[GGA-PBEsol] ordered AlP0.5As0.5(11-20) slab (space group P-6m2, No. 187), thickness t = 5.5 Å: mean distance to the closest neighbouring atom = 2.390 Å, film thickness measured between the outermost atomic centers = 4.778 Å, minimum distance between any two atoms = 2.316 Å
[r²SCAN] V2Mo2C3 (vanadium molybdenum carbide) (space group C2/m, No. 12), (001) surface plane, thickness t = 5.1 Å: mean distance to the closest neighbouring atom = 2.004 Å, film thickness measured between the outermost atomic centers = 3.421 Å, minimum distance between any two atoms = 1.954 Å
[r²SCAN] intermetallic RhAu8(100) slab (space group I4/mmm, No. 139), thickness t = 8.6 Å: mean distance to the closest neighbouring atom = 2.779 Å, film thickness measured between the outermost atomic centers = 7.030 Å, minimum distance between any two atoms = 2.714 Å
[r²SCAN] HfTa3C2As2(11-20) slab (space group P3m1, No. 156), thickness t = 8.3 Å: mean distance to the closest neighbouring atom = 2.267 Å, film thickness measured between the outermost atomic centers = 7.425 Å, minimum distance between any two atoms = 2.112 Å
[HSE] Cs2BaCd2Se4 (cesium barium cadmium selenide) (space group C2/m, No. 12), (010) surface plane, thickness t = 6.7 Å: mean distance to the closest neighbouring atom = 2.834 Å, film thickness measured between the outermost atomic centers = 4.664 Å, minimum distance between any two atoms = 2.432 Å
[GGA-PBEsol] Li3UO4 (lithium uranium oxide) (space group I4/mmm, No. 139), (100) surface plane, thickness t = 6.7 Å: mean distance to the closest neighbouring atom = 2.043 Å, film thickness measured between the outermost atomic centers = 4.455 Å, minimum distance between any two atoms = 1.970 Å
[r²SCAN] In5N2As2Sb(010) slab (space group Cm, No. 8), thickness t = 4.0 Å: mean distance to the closest neighbouring atom = 2.303 Å, film thickness measured between the outermost atomic centers = 3.879 Å, minimum distance between any two atoms = 2.066 Å
[HSE] CdZn4SeTe4 (space group R3m), (11-20) surface, 6.4 Å film: mean distance to the closest neighbouring atom = 2.576 Å, film thickness measured between the outermost atomic centers = 5.101 Å, minimum distance between any two atoms = 2.400 Å